First-principles data

Formula, Space group, System, Method, Remark, Result
Ca4PtSn3, "Pmm2, No. 25", -, r2SCAN meta-GGA, -, EFG tensor eigenvalue Vzz for Pt -13.1 ×10²¹ V/m²; EFG asymmetry parameter η at the Pt site 0.27
EuO8Os2Tl, "C2/c, No. 15", 189Os Mössbauer spectrum, r2SCAN meta-GGA, -, osmium nuclear quadrupole coupling e²Qq 20.68 mm/s; EFG tensor eigenvalue Vzz for Os 29.0 ×10²¹ V/m²; EFG asymmetry parameter η at the Os site 0.51
Au2CuSc4Zn, "R-3m, No. 166", -, r2SCAN meta-GGA, -, unsigned quadrupole coupling constant (QCC) of Au 4.17 MHz; max. NQR freq. (Au) 2.09 MHz
K2HfH6, P-62m, "Na on K's site, in equilibrium with the phases into which the crystal would decompose", r2SCAN with HSE06 band edges, -, formation energy at the VBM for charge state +1 -0.80 eV
non-crystalline S31.9Sb18Se33.1Si17, -, -, HSE06 hybrid DFT, a learned potential made the glass; the network and its density may be an artifact of the potential, theoretical Eg excluding tail states 2.769 eV
non-crystalline O0.6La0.4, -, "C_La, mean over sites", HSE06 hybrid DFT, this method missed its lab check; a learned potential made the glass; only 2 of 6 sites gave a value, vertical transition level (0 → -1) relative to the valence band maximum 4.20 eV; energy separation from the vertical 0 → -1 level up to the conduction band edge 0.54 eV
NH4VO(PO4)·H2O, "P2_1, No. 4", -, r2SCAN+U+rVV10, -, "square root of the a-axis mean-square displacement of V at 298 K 0.088 angstrom; RMS atomic displacement (V, b axis, 298 K) 0.087 angstrom; V c-axis RMS displacement at 298 K 0.116 angstrom; square root of the a-axis mean-square displacement of P at 298 K 0.099 angstrom; RMS atomic displacement (P, b axis, 298 K) 0.085 angstrom; P c-axis RMS displacement at 298 K 0.111 angstrom"
OsPS, "P2_1/c, No. 14", 189Os Mössbauer spectrum, r2SCAN meta-GGA, -, osmium nuclear quadrupole coupling e²Qq -13.89 mm/s; EFG tensor eigenvalue Vzz for Os -19.5 ×10²¹ V/m²; EFG asymmetry parameter η at the Os site 0.11